Simulation summary

We ran r2SCAN on Bi on In's site in InAlP2 (space group P-4m2) and found that its closest bismuth–phosphorus distance, charge state +2 is 2.62 Å, its distance of the Bi atom from the lattice site, charge +2 is 0.01 Å, its closest bismuth–phosphorus distance, charge state +1 is 2.69 Å, its distance of the Bi atom from the lattice site, charge +1 is 0.01 Å, its closest bismuth–phosphorus distance, charge state 0 is 2.74 Å and its distance of the Bi atom from the lattice site, charge 0 is 0.02 Å.